MACE-MPA-0 (machine-learned potential) gives Sc2AgGa2 (P4/mbm) a formation energy per atom of -0.53 eV atom⁻¹.

PET-MAD-S 1.6 (machine-learned potential) gives In3BiSe (P21/m) a formation energy per atom of -0.24 eV atom⁻¹.

HSE06 gives tetragonal TaTi5In2 (I4/mmm, No. 139) a formation energy per atom of -0.13 eV atom⁻¹.

AM05 gives Rb5CuBiSb (R3m) a formation energy per atom of -0.33 eV atom⁻¹.

HSE06 gives triclinic MnFe5Pt2Ni8 (P1, No. 1) (remark: doubtful: it includes the strain energy of another functional's geometry) a formation energy per atom of -0.23 eV atom⁻¹.

PET-OMat-S (machine-learned potential) predicts that tetragonal Zr2N (I41/amd, No. 141) has a formation energy per atom of -1.29 eV atom⁻¹.

SCAN gives rhombohedral WTi2Si2C5 (R3m, No. 160) a formation energy per atom of -0.03 eV atom⁻¹.

HSE06 gives hexagonal Y3RhIn2Al3 (P-62m, No. 189) (remark: doubtful: it includes the strain energy of another functional's geometry) a formation energy per atom of -0.79 eV atom⁻¹.

WC predicts that orthorhombic Sc3GeS2 (Immm, No. 71) (remark: doubtful: it includes the strain energy of another functional's geometry) has a formation energy per atom of -1.66 eV atom⁻¹.

HSE06 predicts that monoclinic Sc6S5 (C2/m, No. 12) has a formation energy per atom of -1.87 eV atom⁻¹.

HSE06 predicts that LaTeSe2O (P4/nmm) (remark: doubtful: it includes the strain energy of another functional's geometry) has a formation energy per atom of -1.66 eV atom⁻¹.

PBEsol gives monoclinic KMgSbBr4Cl2 (C2, No. 5) a formation energy per atom of -1.38 eV atom⁻¹.

r2SCAN+rVV10 predicts that an atomically thin sheet of Ge4S6TeSe (remark: doubtful: it includes the strain energy of another functional's geometry) has a formation energy per atom of -0.19 eV atom⁻¹.

PBEsol predicts that CaAg3Ga3 (P21/m) has a formation energy per atom of -0.26 eV atom⁻¹.

MACE-MPA-0 (machine-learned potential) predicts that tetragonal TaV5Cr2 (I4/mmm, No. 139) has a formation energy per atom of 0.00 eV atom⁻¹.

PBEsol gives monoclinic Ba2CN2Br2 (C2/m, No. 12) a formation energy per atom of -1.54 eV atom⁻¹.

r²SCAN gives orthorhombic BaSrCu3O5 (Amm2, No. 38) a formation energy per atom of -1.65 eV atom⁻¹.

r2SCAN+D3(BJ) gives SrSi2-type barium disilicide a formation energy per atom of -0.46 eV atom⁻¹. Measurements on BaSi2 (Pnma) find a formation enthalpy of -36.6 kcal/mol, or -0.529 eV/atom (298 K).

LDA gives rhombohedral ordered BaS0.25Se0.75 (R-3m, No. 166) (remark: doubtful: it includes the strain energy of another functional's geometry) a formation energy per atom of -2.26 eV atom⁻¹.

PBEsol gives rhombohedral ordered In0.2Ga0.8P (R3m, No. 160) a formation energy per atom of -0.34 eV atom⁻¹.

r²SCAN gives orthorhombic Sc3RhGaAl2Sn2 (Amm2, No. 38) a formation energy per atom of -0.75 eV atom⁻¹.

r²SCAN gives trigonal Ti2Mo2AlC3 (P3m1, No. 156) a formation energy per atom of -0.57 eV atom⁻¹.

MACE-MPA-0 (machine-learned potential) predicts that orthorhombic lanthanum niobate (Cmc21, No. 36) has a formation energy per atom of -3.24 eV atom⁻¹.

vdW-DF-cx predicts that Ta4Pt5 (I4/mmm) (remark: doubtful: it includes the strain energy of another functional's geometry) has a formation energy per atom of -0.52 eV atom⁻¹.

LDA predicts that trigonal MoMnGaC (P-3m1, No. 164) (remark: doubtful: it includes the strain energy of another functional's geometry) has a formation energy per atom of -0.17 eV atom⁻¹.

OFR2 predicts that monoclinic ordered Zr0.5Ti0.5I2 (Cm, No. 8) (remark: doubtful: it includes the strain energy of another functional's geometry) has a formation energy per atom of -1.09 eV atom⁻¹.

LDA predicts that an atomically thin sheet of 4Ha-tantalum diselenide (1L) (remark: doubtful: it includes the strain energy of another functional's geometry) has a formation energy per atom of -0.74 eV atom⁻¹.

HSE06 predicts that LaSc2Al3 (P4/mmm) (remark: doubtful: it includes the strain energy of another functional's geometry) has a formation energy per atom of -0.47 eV atom⁻¹.

r2SCAN+rVV10 gives trigonal VHf2S6 (P-31m, No. 162) a formation energy per atom of -1.57 eV atom⁻¹.

r²SCAN gives hexagonal HfZr6In (P-6m2, No. 187) a formation energy per atom of -0.12 eV atom⁻¹.

SevenNet-0 (machine-learned potential) predicts that hexagonal Sc3Pd2Al3Ga (P-6, No. 174) has a formation energy per atom of -0.81 eV atom⁻¹.

PET-OMat-S (machine-learned potential) gives tetragonal CaNiSi3 (I4mm, No. 107) a formation energy per atom of -0.48 eV atom⁻¹.